First-principles data

Ag deposited on strained Pd(100) (ε = +2%) at 405 K with a flux of 100 ML/s by VASP (PBE) → activation energy for step descent 0.491 eV, log₁₀ of the surface density of islands in 1/cm² 12.86, uncovered seed fraction at 1 ML 15.3 %, atoms embedded in the seed layer by exchange 0.0 %
Au on Pd(100) at −2% strain, at 310 K and 0.2 ML/s by VASP (PBE) → activation energy for step descent 0.488 eV, log₁₀ of the surface density of islands in 1/cm² 12.80, uncovered seed fraction at 1 ML 7.46 %, atoms embedded in the seed layer by exchange 0.0 %